Calculated properties

| Crystal | Symmetry | Case | Functional | Remark | Mean electron mass [electron masses] |
|---|---|---|---|---|---|
| urea (CH4N2O) | - | at 6 GPa | TASK | - | 2.43 |
| Mo4SeTe7 | P3m1 | -3.6% biaxial strain in the (0001) plane | LDA | doubtful: the gap is so narrow that the bands may be inverted | 0.38 |
| Li2CdSTe | P3m1 | +4.5% biaxial strain in the (0001) plane | LDA | - | 0.13 |
| Sr3Bi2Se6 | R-3m | +2.4% uniaxial strain along [1-100] | rev-vdW-DF2 | - | 0.23 |